First-principles data

monoclinic MgAu2F8 in C2/m; HSE06+D3(BJ) (remark: doubtful); hole eff. mass (directional harmonic avg.) 3.722 m₀
tetragonal HfNbRuZn in I4/mmm; DFT-HSE06; average volume per atom 16.6 A^3/atom
monoclinic BiAsTe in C2/m, under 1 GPa pressure; rVV10; minimum optical phonon frequency ω_min at the Γ point (imaginary modes negative) -37.00 cm⁻¹
Be2Ge2P3Sb in C2; PET-OMat-S (machine-learned potential); heat of formation -0.16 eV atom⁻¹